{"compound": "Cs3KH4O4", "space_group": "P1", "method": "DFT (PBEsol)", "average distance from K to its 11 nearest neighbors [Å]": 2.981}